compound	symmetry	theory	remark	net magnetization [Bohr magnetons per atom]
CaLa3As3	R3c	DFT (r2SCAN)	-	0.00
Fe6ZnGa	R-3m	DFT (r2SCAN)	-	1.97
cubic Cs2MoBr6	Fm-3m	r2SCAN+U	the magnetic order is undecided	0.22
tetragonal VMnIr2	P4/mmm	DFT (r2SCAN)	-	0.00
tetragonal ordered Mg0.5Cd0.5Pt	P4/mmm	DFT (r2SCAN)	-	0.00
Cs2AgBiBr6	Fm-3m	DFT (PBE)	-	0.00
hexagonal PdVS2	P6_3/mmc	DFT (r2SCAN)	-	0.00
tetragonal Ba2Mn3P2O2	I4/mmm	r2SCAN+rVV10	-	0.00
monoclinic Li7GdAg2	C2/m	DFT (r2SCAN)	the magnetic order is undecided	0.00
orthorhombic MnV2O5	Cmcm	DFT (PBE)	-	0.00
tetragonal SrAg2Se2	I4/mmm	HSEsol	-	0.00
cubic ArFe2F6	Fd-3m	r2SCAN+rVV10	-	0.00
RbTl4Cl5	P21	r2SCAN+rVV10	-	0.00
rhombohedral AlMoO3	R32	r2SCAN+U	-	0.00
rhombohedral KPt2S3	R-3m	r2SCAN+rVV10	-	0.00
tetragonal LiNbMoO6	P-42_1m	DFT (r2SCAN)	-	0.00